| Formula | Case | Functional | Shortest C–Ni bond length between adsorbate and surface [Å] | Shortest C–Al bond length between adsorbate and surface [Å] | Largest C-C bond length inside the adsorbate [Å] |
|---|---|---|---|---|---|
| Cp adsorbed on Al/Ni-terminated NiAl(110) precovered with 0.6 Ni(Cp) per nm² | 1.64 nm² of surface per periodic cell | rev-vdW-DF2 | 2.15 | 2.13 | 1.48 |